With HSE06, we obtain for Be$_4$LiP$_3$ in R$\bar{3}$m, rhombohedral a computed minimum vertical gap between the valence and conduction bands of 2.74 eV and a computed band gap with SOC of 1.43 eV.
With r²SCAN+rVV10, we obtain for HfCe$_3$K$_4$Se$_8$ in R$\bar{3}$m, rhombohedral a volume of 29.5 Å^3/atom.
Calculations on Ni$_5$LaGe$_3$ in Cmcm, orthorhombic with r²SCAN yield a resistivity–mean free path product along the worst axis of 25.2 ×10⁻¹⁶ Ω m².
Calculations on ordered ScBr$_{0.5}$Cl$_{1.5}$ in C2/m, monoclinic with r²SCAN+rVV10 yield a m$_e$* along b of 0.87 mₑ.
Calculations on NaBiSn₂Br₈ in P2/m with r²SCAN+rVV10 yield an E$_{form}$ of -0.95 eV atom⁻¹.
With HSE06, we obtain for MnCuTlSe$_2$ in I$\bar{4}$m2, tetragonal a computed band-gap energy of 1.87 eV.
With HSE06, we obtain for NpK$_3$Si$_2$O$_8$ in C2/m, monoclinic a computed minimum vertical gap between the valence and conduction bands of 3.21 eV.
Calculations on AlSb2Te2BrCl4 in C2/c with r²SCAN+rVV10 yield an average electron effective mass of 0.23 mₑ.
With r²SCAN, we obtain for CdNi in Fd$\bar{3}$m, cubic a volume dependence of the magnetic moment, ∂ln m/∂ln V of 2.28 and an incompressibility K of 106 GPa.
With HSE06, we obtain for Ti$_3$PSe$_3$ in I4$_1$32, cubic a computed minimum vertical gap between the valence and conduction bands of 0.36 eV, a computed band gap with SOC of 0.18 eV and a computed direct gap E$_g$,dir with spin-orbit coupling included of 0.36 eV.
Calculations on Pd$_9$FeCr$_2$ in P4/mmm, tetragonal with r²SCAN yield a distance between the nearest iron and palladium atoms of 2.71 Å, a Pd–Pd nearest-neighbor distance of 2.71 Å and a distance between the nearest chromium and palladium atoms of 2.75 Å.
With r²SCAN shifted to the HSE06 gap, we obtain for La$_8$Si$_5$ON$_{14}$ in P$\bar{1}$, triclinic a principal refractive index at 589 nm (axis inclined 17° to c) of 2.49, a real part of the refractive index at 589 nm with the electric field 47° off the b axis of 2.51 and an index of refraction at 589 nm along a principal axis tilted 29° from a of 2.54.
With r²SCAN, we obtain for Rh$_5$MnS in P4/mmm, tetragonal an interband ε$_2$ at 3 eV of 20 and an interband ε$_2$ at 5 eV of 6.7.
Calculations on ZnRh$_5$B$_2$ in Immm, orthorhombic with r²SCAN yield a 44 component of the elastic stiffness tensor in Voigt notation of 105 GPa, a 55 component of the elastic stiffness tensor in Voigt notation of 113 GPa and a 66 component of the elastic stiffness tensor in Voigt notation of 58.3 GPa.
Calculations on shandite SnInCo$_3$S$_2$ with r²SCAN yield an interband ε$_2$ at 3 eV of 13 and an interband ε$_2$ at 5 eV of 8.2.
Calculations on PbUBr6 in C2/c with r²SCAN+rVV10 yield an E$_{VBM}$ − E$_{VBM}$(opposite spin) of 1.10 eV and a CBM offset between the two spin channels of 0.86 eV.